| crystal | symmetry | functional | result | measured |
|---|---|---|---|---|
| KI | Pm-3m | r2SCAN+rVV10 | density ρ 3.62 g/cm^3; signed distance to the hull of all other phases (positive above) 41 meV per atom; E_coh per atom 2.84 eV/atom | KI (Fm-3m): density 3.1 g/cm³ (initial density of shock specimen), cohesive energy 527 kJ/mol (heats of formation) |
| MnSbO4 | I41md | r2SCAN+rVV10 | density ρ 6.10 g/cm^3; signed distance to the hull of all other phases (positive above) -10 meV per atom; E_coh per atom 4.79 eV/atom | - |
| LaY | I41/amd | DFT-PBEsol | density ρ 5.77 g/cm^3; Fermi-level density of states 1.93 per eV per atom | - |
| GaNHF | P3m1 | r2SCAN+rVV10 | density ρ 4.27 g/cm^3; signed distance to the hull of all other phases (positive above) 16 meV per atom; E_coh per atom 4.15 eV/atom | - |